{"formula": "fluorinated monoclinic HfO2(-111) surface at a F coverage of 18.3 nm⁻²", "case": "reaction Hf* + 4 F* + CH3OH(g) → Hf vacancy + HfF3(OCH3)(g) + HF(g) at a top Hf atom (originally bonded to already come out onto the surface, 6.3 Å from its site, and has 6 F), with surface reconstruction, 1.31 nm² surface cell", "xc": "HSE06-D3(BJ)//r2SCAN+rVV10", "remark": "r2SCAN+rVV10 missed its lab check on which materials etch; the surface has many rebuilt forms, and lower ones may exist; the surface is metastable, as it has a lower form", "total reaction energy per atom removed [eV]": 2.96}
{"formula": "ScF3(100) at its fivefold site", "case": "reaction Sc* + 3 F* + TMEDA(g) → Sc vacancy + ScF3(TMEDA)(g) (TMEDA = tetramethylethylenediamine) at a top Sc atom (originally bonded to 5 F), 1.62 nm² cell", "xc": "HSE06-D3(BJ)//r2SCAN+rVV10", "remark": "not checked against measurements; the vacancy's form may be peculiar to r2SCAN+rVV10", "total reaction energy per atom removed [eV]": 3.58}
{"formula": "LaF3(0001) surface", "case": "reaction La* + 3 F* + 2 HCOOH(g) → La vacancy + LaF(HCOO)2(g) + 2 HF(g) at a top La atom (originally bonded to 9 F), 1.33 nm² supercell", "xc": "rev-vdW-DF2//r2SCAN+rVV10", "remark": "r2SCAN+rVV10 missed its lab check on which materials etch", "total reaction energy per atom removed [eV]": 5.18}
{"formula": "(100) surface of HfF4 with one extra HfF4 unit", "case": "reaction Hf* + 4 F* + Zn(C2H5)2(g) → HfF3(C2H5)(g) + ZnF(C2H5)(g) at the added Hf atom (originally bonded to 6 F), 1.52 nm² supercell", "xc": "HSE06-D3(BJ)//r2SCAN+rVV10", "remark": "r2SCAN+rVV10 missed its lab check on which materials etch", "total reaction energy per atom removed [eV]": 2.71}
{"formula": "α-AlF3(01-12) plus one AlF3 unit", "case": "reaction Al* + 3 F* + 2 SiH4(g) → AlH2F(g) + 2 SiH3F(g) at the added Al atom (originally bonded to 5 F), 1.92 nm² supercell", "xc": "RPBE//r2SCAN+rVV10", "remark": "r2SCAN+rVV10 missed its lab check on which materials etch", "total reaction energy per atom removed [eV]": 2.96}
{"formula": "fluorinated (110) face of rutile-phase SnO2 carrying 9.3 fluorine atoms per square nanometer", "case": "reaction Sn* + 4 F* + Al(CH3)3(g) → Sn vacancy + SnF3(CH3)(g) + AlF(CH3)2(g) at a top Sn atom (originally bonded to 5 O and 1 F), 1.29 nm² supercell", "xc": "RPBE//r2SCAN+rVV10", "remark": "r2SCAN+rVV10 missed its lab check on which materials etch; sensitive to the slab's thickness", "total reaction energy per atom removed [eV]": 0.87}
{"formula": "clean (010) facet of β-Ga2O3", "case": "reaction Ga* + 3 HCl(g) + TMEDA(g) → Ga vacancy holding 3 H + GaCl3(TMEDA)(g) (TMEDA = tetramethylethylenediamine) at a top Ga atom (originally bonded to 3 O), 1.37 nm² supercell", "xc": "ωB97M-V//r2SCAN+rVV10", "remark": "not checked against measurements; the surface is metastable, as it has a lower form", "total reaction energy per atom removed [eV]": -5.60}
{"formula": "NiCl2(10-14) surface", "case": "reaction Ni* + 2 Cl* + 2 pyridine(g) → Ni vacancy + NiCl2(py)2(g) (py = pyridine) at a top Ni atom (originally bonded to 5 Cl), 1.44 nm² supercell", "xc": "rev-vdW-DF2//r2SCAN+rVV10", "remark": "not checked against measurements; a structure isn't fully relaxed; another spin state is close in energy; its electronic state is in doubt", "total reaction energy per atom removed [eV]": 0.55}
{"formula": "F-terminated wurtzite ZnO(10-10) with 11.9 F/nm²", "case": "reaction Zn* + 2 F* + 2 SiH4(g) → Zn vacancy + ZnH2(g) + 2 SiH3F(g) at a top Zn atom (originally bonded to 4 F and 1 O), 1.34 nm² supercell", "xc": "HSE06-D3(BJ)//r2SCAN+rVV10", "remark": "r2SCAN+rVV10 missed its lab check on which materials etch; the surface is metastable, as it has a lower form", "total reaction energy per atom removed [eV]": 1.38}
{"formula": "bulk HfF4 crystal", "sg": "C2/c", "case": "etch reaction HfF4(s) + 4 C2H6(g) → Hf(C2H5)4(g) + 4 HF(g)", "xc": "ωB97M-V//r2SCAN+rVV10", "remark": "only r2SCAN+rVV10 has a lab check's verdict", "total reaction energy per atom removed [eV]": 12.72}
{"formula": "amorphous Al2O3 at zero adsorbate coverage", "case": "reaction Al* + 3 HCl(g) + 2 PMe3(g) → Al vacancy holding 3 H + AlCl3(PMe3)2(g) at a top Al atom (originally bonded to 3 O), 1.11 nm² supercell", "xc": "RPBE//r2SCAN+rVV10", "remark": "not checked against measurements; one patch of a glass that a learned potential made", "total reaction energy per atom removed [eV]": -3.33}
{"formula": "bulk CoCl2 crystal", "sg": "R-3m", "case": "etch reaction CoCl2(s) + CH4(g) → CoCl(CH3)(g) + HCl(g)", "xc": "r2SCAN+rVV10", "total reaction energy per atom removed [eV]": 4.26}
{"formula": "δ-ZnCl2(100)", "case": "reaction Zn* + 2 Cl* + 2 CO(g) → Zn vacancy + ZnCl2(CO)2(g) at a top Zn atom (originally bonded to 4 Cl), 1.82 nm² cell", "xc": "HSE06-D3(BJ)//r2SCAN+rVV10", "remark": "not checked against measurements", "total reaction energy per atom removed [eV]": 2.23}
{"formula": "bare MgO(100) surface", "case": "reaction Mg* + 2 CF3COOH(g) → Mg vacancy holding 2 H + Mg(CF3COO)2(g) at a top Mg atom (originally bonded to 5 O), 1.41 nm² supercell", "xc": "HSE06-D3(BJ)//r2SCAN+rVV10", "remark": "r2SCAN+rVV10 missed its lab check on which materials etch", "total reaction energy per atom removed [eV]": 0.85}
{"formula": "ZnF2(110) with one added ZnF2 unit", "case": "reaction Zn* + 2 F* + 2 CH4(g) → Zn(CH3)2(g) + 2 HF(g) at the added Zn atom (originally bonded to 5 F), 1.65 nm² cell", "xc": "HSE06-D3(BJ)//r2SCAN+rVV10", "remark": "r2SCAN+rVV10 missed its lab check on which materials etch", "total reaction energy per atom removed [eV]": 3.78}
{"formula": "β-ZrF4(-111)", "case": "reaction Zr* + 4 F* + 3 Sn(acac)2(g) → Zr vacancy + ZrF(acac)3(g) + 3 SnF(acac)(g) at a top Zr atom (originally bonded to 6 F), 1.80 nm² cell", "xc": "r2SCAN+rVV10", "remark": "this method missed its lab check on which materials etch", "total reaction energy per atom removed [eV]": 1.86}
{"formula": "fluorinated monoclinic ZrO2(-111) surface at a F coverage of 18.0 nm⁻²", "case": "reaction Zr* + 4 F* + TMEDA(g) → Zr vacancy + ZrF4(TMEDA)(g) (TMEDA = tetramethylethylenediamine) at a top Zr atom (originally bonded to already come out onto the surface, 6.4 Å from its site, and has 6 F), with surface reconstruction, 1.33 nm² surface cell", "xc": "rev-vdW-DF2//r2SCAN+rVV10", "remark": "not checked against measurements; the surface has many rebuilt forms, and lower ones may exist; the surface is metastable, as it has a lower form", "total reaction energy per atom removed [eV]": 0.25}
{"formula": "InF3(01-12)", "case": "reaction In* + 3 F* + HI(g) → In vacancy + InF2I(g) + HF(g) at a top In atom (originally bonded to 6 F), 1.17 nm² cell", "xc": "r2SCAN+rVV10", "remark": "this method missed its lab check on which materials etch", "total reaction energy per atom removed [eV]": 4.02}
{"formula": "YF3(010)", "case": "reaction Y* + 3 F* + 3 HCl(g) → Y vacancy + YCl3(g) + 3 HF(g) at a top Y atom (originally bonded to 8 F), 1.66 nm² cell", "xc": "ωB97M-V//r2SCAN+rVV10", "remark": "r2SCAN+rVV10 missed its lab check on which materials etch", "total reaction energy per atom removed [eV]": 6.77}
{"formula": "bulk CdF2", "sg": "Fm-3m", "case": "etch reaction CdF2(s) + CH4(g) → CdF(CH3)(g) + HF(g)", "xc": "rev-vdW-DF2//r2SCAN+rVV10", "remark": "only r2SCAN+rVV10 has a lab check's verdict", "total reaction energy per atom removed [eV]": 2.91}
{"formula": "SrF2(111) surface", "case": "reaction Sr* + 2 F* + Hacnac(g) → Sr vacancy + SrF(acnac)(g) + HF(g) (acnac = 4-iminopent-2-en-2-olate) at a top Sr atom (originally bonded to 7 F), 1.29 nm² supercell", "xc": "rev-vdW-DF2//r2SCAN+rVV10", "remark": "r2SCAN+rVV10 missed its lab check on which materials etch", "total reaction energy per atom removed [eV]": 6.24}
{"formula": "fluorinated anatase TiO2(101) carrying 10.3 F/nm²", "case": "reaction Ti* + 4 F* + 2 Hacac(g) → Ti vacancy + TiF2(acac)2(g) + 2 HF(g) at a top Ti atom (originally bonded to 4 O and 2 F), 1.16 nm² supercell", "xc": "rev-vdW-DF2//r2SCAN+rVV10", "remark": "r2SCAN+rVV10 missed its lab check on which materials etch", "total reaction energy per atom removed [eV]": 2.98}
{"formula": "α-PdCl2, (110) surface", "case": "reaction Pd* + 2 Cl* + 2 NH3(g) → Pd vacancy + PdCl2(NH3)2(g) at a top Pd atom (originally bonded to 4 Cl), 1.55 nm² supercell", "xc": "HSE06-D3(BJ)//r2SCAN+rVV10", "remark": "not checked against measurements", "total reaction energy per atom removed [eV]": 1.87}
{"formula": "bulk MgCl2", "sg": "R-3m", "case": "etch reaction MgCl2(s) + CO(g) → MgCl2(CO)(g)", "xc": "RPBE//r2SCAN+rVV10", "remark": "only r2SCAN+rVV10 has a lab check's verdict", "total reaction energy per atom removed [eV]": 1.21}
{"formula": "bare bixbyite In2O3(111) surface", "case": "reaction In* + 3 HCl(g) + THF(g) → In vacancy holding 3 H + InCl3(THF)(g) at a top In atom (originally bonded to 5 O), 1.78 nm² supercell", "xc": "r2SCAN+rVV10", "remark": "not checked against measurements; the last uptake includes an O atom's return to its site", "total reaction energy per atom removed [eV]": -2.50}
{"formula": "HfO2(-111) (monoclinic phase, bare surface)", "case": "reaction Hf* + 4 Hacac(g) → Hf vacancy holding 4 H + Hf(acac)4(g) at a top Hf atom (originally bonded to 6 O), 1.31 nm² supercell", "xc": "rev-vdW-DF2//r2SCAN+rVV10", "remark": "r2SCAN+rVV10 missed its lab check on which materials etch", "total reaction energy per atom removed [eV]": -2.09}
{"formula": "a-HfOF2", "case": "reaction Hf* + 4 F* + 2 Hhfac(g) → Hf vacancy + HfF2(hfac)2(g) + 2 HF(g) at a top Hf atom (originally bonded to 6 F), 1.39 nm² supercell", "xc": "RPBE//r2SCAN+rVV10", "remark": "r2SCAN+rVV10 missed its lab check on which materials etch; one site of one small amorphous model", "total reaction energy per atom removed [eV]": 1.09}
{"formula": "SnF4(001) surface", "case": "reaction Sn* + 4 F* + 3 Al(CH3)3(g) → Sn vacancy + SnF(CH3)3(g) + 3 AlF(CH3)2(g) at a top Sn atom (originally bonded to 6 F), 1.65 nm² supercell", "xc": "rev-vdW-DF2//r2SCAN+rVV10", "remark": "r2SCAN+rVV10 missed its lab check on which materials etch", "total reaction energy per atom removed [eV]": -1.12}
{"formula": "bulk GaF3 crystal", "sg": "R-3c", "case": "etch reaction GaF3(s) + 2 Hacac(g) → GaF(acac)2(g) + 2 HF(g)", "xc": "HSE06-D3(BJ)//r2SCAN+rVV10", "remark": "only r2SCAN+rVV10 has a lab check's verdict", "total reaction energy per atom removed [eV]": 1.47}